First-principles data

formula; symmetry; case; theory; result
trigonal NbTiCrO6; No. 143; -; PBEsol+U; static dielectric constant κ 99.5
orthorhombic Ta2ZrC3; No. 71; -; r2SCAN; "ρ 11.61 g/cm^3; signed distance to the hull of all other phases (positive above) 10 meV atom⁻¹; cohesive energy 8.20 eV per atom; D(EF) 0.27 per eV per atom"
trigonal Al2Co2Fe4TiSi3; No. 164; (11-20)-oriented surface, non-spin-polarized; r2SCAN; surface energy 2.47 J/m²
orthorhombic SnYLiTe3; No. 44; -; r²SCAN+rVV10; bulk modulus K 39 GPa
B1 magnesium sulfide; -; -; evGW0 from r²SCAN; evGW0 direct band gap 5.88 eV
orthorhombic CdPtNiMgCa8; No. 44; -; r2SCAN; "ρ 3.26 g/cm^3; signed distance to the hull of all other phases (positive above) 27 meV atom⁻¹; cohesive energy 2.77 eV per atom; D(EF) 0.73 per eV per atom"
CuZnSn; F-43m; -; r²SCAN+rVV10; "ρ 7.71 g/cm^3; signed distance to the hull of all other phases (positive above) 62 meV atom⁻¹; cohesive energy 3.08 eV per atom; D(EF) 0.29 per eV per atom"
orthorhombic Hf2B3; No. 63; -; r²SCAN+rVV10; "ρ 11.74 g/cm^3; signed distance to the hull of all other phases (positive above) 6 meV atom⁻¹; cohesive energy 7.44 eV per atom; D(EF) 0.23 per eV per atom"
MnTi2O5; Cmcm; (023) surface; r²SCAN+U; ionization potential (IP) 5.63 eV
tetragonal In4As3Te; No. 121; (213)-oriented surface; r²SCAN+rVV10; surface energy 0.47 J/m²
monoclinic Cu2AgNaO4; No. 12; -; r²SCAN+U; bulk modulus K 66 GPa
Zr10Ni10Cu3Sn4Bi9; R3; -; r2SCAN; bulk modulus K 102 GPa